| compound | space group | case | method | mean atomic volume [Å³/atom] |
|---|---|---|---|---|
| orthorhombic NbVCN | #25 | - | DFT-PBE | 10.1 |
| tetragonal Ir2GeSi2 | #139 | biaxially strained by +1.5% in the (001) plane | DFT-PBEsol | 16.1 |
| orthorhombic W2Re | #69 | biaxially strained by +1% in the (001) plane | DFT-PBEsol | 15.5 |
| monoclinic ScCu2InO4 | #12 | - | DFT-r2SCAN | 13.3 |